DFT results

At the HSE06 level, the point defect Cr(Si) in sinoite (N2OSi2) (charge 0, spin 1, about C1 symmetry, nucleus: O with 1 Si at 1.63 Å and 1 Cr at 1.73 Å, 1.73 Å from the atom with the most spin) shows a net p-electron spin within the atom's projector augmented-wave sphere of -0.004 electrons.
According to r2SCAN, cobalt substituted for molybdenum at the (114)[1-10] symmetrical tilt grain boundary in C11b-structured MoSi2 (replacing Mo at the most open boundary site, coverage of one solute atom per 0.81 nm²) (remark: not checked against measurements) has an energy of the segregated solute minus that of the solute on a substitutional site in bulk MoSi2 of -1.74 eV.
According to PBEsol, the point defect Br(i) in zircon-type HfO4Si (in the lowest-energy configuration along its migration path) (remark: a rival form or path lies close; not checked against measurements) has a lowest diagonal component of the elastic dipole tensor in its principal axes, for charge state +1 and a Fermi level at the valence band edge (positive if it swells the crystal) of 9.2 eV, a middle eigenvalue of the elastic dipole tensor, charge state +1, E_F at the valence band maximum (positive for lattice expansion) of 23.2 eV and a highest principal component of the elastic dipole tensor, P_max (charge state +1, Fermi level at the valence band maximum, positive for expansion of the host) of 25.8 eV.
According to HSE06, the point defect Cu(i) in monoclinic HfO2 (P2_1/c, No. 14) (in the q = +1 charge state) has a d_NN(Cu–Hf) of 2.53 Å.
According to r²SCAN+rVV10, polar orthorhombic HfO2 (space group Pca2_1) with compensating V_O on 3.12% of O sites and Y on 12.5% of cation sites, the dopants filling adjacent cation planes normal to the b axis in turn (variable-cell relaxation to zero stress, Hf28Y4O62 supercell) has an effective coordination number around Y of 6.5, an average length of bonds to Y of 2.269 Å, an effective coordination number around Hf of 6.6, an average length of bonds to Hf of 2.127 Å, an effective coordination number around O of 3.4 and an average length of bonds to O of 2.138 Å.
At the PBEsol on HSE06 geometries level, V(Ga)–Sc(Ga) in hexagonal GaN (charge 0, spin 3/2, about Cs symmetry, nucleus: Ga with 4 N at 1.93 to 1.95 Å, 3.89 Å from the atom with the most spin) shows a nuclear quadrupole coupling constant (NQCC) of gallium-69 of 7.67 MHz and a net unpaired spin inside the atomic Voronoi polyhedron of 0.001 electrons.
At the optB88-vdW//rev-vdW-DF2 level, the Rh(211) surface step HCOOH(a) → COOH(a) + H(a) (1.7 MeCp/nm² preadsorbed) (in-plane cell area 1.78 nm²) (remark: not checked against measurements; the layer has a lower arrangement that the search missed) shows a reaction energy with each species adsorbed separately of -0.67 eV.
At the HSE06 on r²SCAN geometries level, an O atom (bonded to 3 In; 3.09 Å from the defect) at an O vacancy holding one H (charge -1; as H on metal; the missing O was bonded to 3 In; nearest metals In at 1.8 Å, In at 2.0 Å, In at 3.0 Å, In at 3.5 Å and Zn at 3.5 Å) in amorphous In-Zn oxide (In:Zn = 2:1) (remark: such values missed their lab check; a learned potential made the glass; it may ionize in a larger cell; metals trap two of the electrons, and in HSE06 such forms are almost never as stable as charge +1; includes a lasting rearrangement of the glass) shows a ¹⁷O NMR quadrupolar coupling parameter C_Q of 6.02 MHz.
At the PBEsol on HSE06 geometries level, the point defect Os(Mg) in rocksalt MgO (charge -1, spin 1/2, about D4h symmetry) shows a total spin population on the Mg atoms of 0.15 electrons, a total spin population on the O atoms of 0.32 electrons and a total spin population on the Os atoms of 0.53 electrons.
At the HSE06 level, the point defect Ir(Zn) in wurtzite OZn (P6_3mc, No. 186) (spin-1/2 center with charge +2, near-Cs symmetry) (remark: sensitive to the k-mesh) shows a total spin population on the Ir atoms of 0.64 electrons, a total spin population on the O atoms of 0.33 electrons and a total spin population on the Zn atoms of 0.03 electrons.
According to r²SCAN molecular dynamics, the Si PKA in ordered Si0.5Ge0.5 (F-43m, No. 216) (single 29.7 eV recoil along [-1 0.15 0.55] in a 144-atom cell at 0 K, 4-fold Ge coordination, launched 46° from the vector to a bonded neighbour, initial line of flight passing 1.1 Å from the Ge atom 4.5 Å ahead) has a displacement of the primary knock-on atom from its lattice site at 413.19 fs of 1.38 Å, a displacement of the primary knock-on atom from its lattice site at 618.84 fs of 2.50 Å, a displacement of the primary knock-on atom from its lattice site at 929.35 fs of 2.97 Å and a displacement of the primary knock-on atom from its lattice site at 1396.23 fs of 1.62 Å.
At the TASK on r²SCAN geometries level, Si-doped InSb (F-43m, 4.5×10²⁰ cm⁻³, 3.12% of In sites substituted) (neutral dopants in a periodic supercell, lattice constants fixed at the undoped r2SCAN+rVV10 values, without SOC) (remark: the same calculation in HSE06 missed its lab check; the Fermi level is uncertain; the sampled k-points may miss some valleys) shows an E_F − E_VBM of 1.330 eV and an upward shift of the absorption onset energy of 1.022 eV.